First-principles data

Compound, Space group, Case, Method, Remark, Result
CuAu-type copper indium sulfide, -, "molybdenum replacing indium (Mo_In), 1 of 8 replaced", PBEsol, -, total spin moment per cell 1 μB; highest spin moment of any atom 0.603 μB
rhombohedral Ca3 La2, No. 166, "neutral lanthanum on the calcium site (La_Ca) (next to 12 Ca), supercell of 35 atoms", PBEsol, -, average DOS within approximately ±0.4 eV of the Fermi level 1.451 states/eV per atom
cubic Au1 Ir1 Nb6, No. 200, -, r2SCAN+SOC, -, average volume per atom 17.4 Å^3/atom
TaNi5, C2/m, "(100) surface, 15.2 Å film", r2SCAN+rVV10, -, workfunction 4.76 eV
cubic Au1 Ca1 Sn1 Y1(110) surface, No. 216, slab thickness = 7.8 Å, r2SCAN+SOC, doubtful: it includes the strain energy of another functional's geometry, surface energy 0.74 J m-2
rhombohedral cadmium sulfide(112̄0) surface, No. 160, slab thickness = 10.3 Å, SevenNet-0 (machine-learned potential), -, surface energy 0.35 J m-2
monoclinic ordered Sn₀.₃Ge₀.₃Si₀.₄, No. 8, "neutral germanium vacancy defect (Vac_Ge) (next to 1 Ge, 1 Si and 2 Sn), supercell size: 30 atoms, reference: pure elements", LDA, doubtful: it includes the strain energy of another functional's geometry, defect formation enthalpy ΔHf 2.06 eV
Zr6N5, C2/m, "(110) surface, 4.6 Å film", PBEsol, -, surface energy 2.39 J m-2
orthorhombic Ag1 S4 Y1 Zr1, No. 74, "bromine replacing sulfur (Br_S) (next to 1 Ag, 2 Y and 1 Zr), 1 of 16 replaced", HSE06, -, calculated largest gap near EF 1.469 eV; calculated electronic gap between occupied and empty levels 0.000 eV
In7NAs6, R3m, "neutral In vacancy (site 1 of 7), 42-atom cell", r2SCAN, -, calculated electronic gap between occupied and empty levels 0.000 eV
CuSbTe, Pnma, "(100) surface, 12.8 Å film", PBEsol, -, E_vac − E_VBM 4.16 eV
monoclinic Ca4 In1 Pd1(001) surface, No. 15, slab thickness = 8.4 Å, HSE06, -, workfunction 2.89 eV
rhombohedral Au1 Cr1 F6, No. 148, "neutral gold vacancy defect (Vac_Au), supercell of 32 atoms", r2SCAN, -, mean outward NN displacement Δr around the defect 0.095 Å; maximum change in position of a host atom 0.144 Å
Y8CuTe4Se3, R-3m, -, PBEsol, -, average DOS within approximately ±0.4 eV of the Fermi level 0.489 states/eV per atom
monoclinic Pb4 S2 Se1 Te1, No. 6, "neutral sulfur vacancy defect (Vac_S) (site 1 of 2), supercell size: 32 atoms, reference: pure elements", HSE06, doubtful: it includes the strain energy of another functional's geometry, defect formation enthalpy ΔHf 2.32 eV
Ca4Bi2AsPO12, Cm, -, PBEsol, -, average ε∞ 3.770; zero-frequency electronic refractive index (directional average) 1.942